1. hexagonal Sr₇H₁₂Br₂ (P-6), point defect Te_Br (23-fold site), 1 in 4: r2SCAN0 calculated maximum gap around the Fermi energy 4.451 eV, calculated occupied-unoccupied gap 0.000 eV, M_tot per cell 1 Bohr magnetons, highest spin magnetic moment among all atomic sites 0.512 Bohr magnetons
2. orthorhombic YGe₂NbO₆(010) (Amm2), 9.3 Å film: r2SCAN+D3(BJ)-ATM ionisation energy 6.49 eV
3. hexagonal Nb₄AlSiC₂(11-20) (P-6m2), 7.8 Å film: HISS work function φ 3.79 eV
4. tetragonal NiCuIn₄ (P4/mmm): PET-OMat-S (machine-learned potential) average volume per atom 20.8 Å³/atom